Simulation summary

| formula | space group | case | functional | perpendicular strain ε_⊥ along the (11-20) normal [%] |
|---|---|---|---|---|
| KInO2 | P63/mmc, #194 | +1% (11-20) biaxial strain | r2SCAN meta-GGA | -0.603 |
| Zr6PtSb2 | P-62m, #189 | +1.2% (11-20) biaxial strain | r2SCAN meta-GGA | -0.973 |